formula & symmetry & case & theory & result \\
\hline
PbSn & R-3m & started as CuPt type & WC & ΔE$_{f}$ 0.02 eV per atom \\
Ga$_{4}$SSe$_{2}$Te & P3m1 & - & PBE+D3(BJ) & electron effective mass 0.12 mₑ \\
La$_{3}$O$_{10}$Re$_{2}$ & C2/m & (001)-plane biaxial strain: -2.25%, cell clamped out of plane & LAK & net magnetic moment μ 0.07 μ_B/atom \\
CsP$_{2}$Ti$_{2}$ & I4/mmm & - & PET-OMat-S (machine-learned potential) & ΔE$_{f}$ -0.82 eV per atom \\